Formula  System  Functional  Remark  Oxygen-17 quadrupolar coupling C_Q [MHz]  Quadrupolar asymmetry parameter ηQ
low-density amorphous structure of InGaZnO4 at 4.75 grams per cubic centimetre  O atom (bonded to 2 In, 1 Ga and 1 Zn; 2.87 Å from the defect) at an O vacancy (charge +2; the missing O was bonded to 1 In, 1 Ga and 1 Zn; nearest metals Ga at 2.1 Å, In at 2.5 Å, Zn at 2.5 Å, In at 3.3 Å and Ga at 3.4 Å)  r²SCAN  such values missed their lab check; a learned potential made the glass  3.59  0.54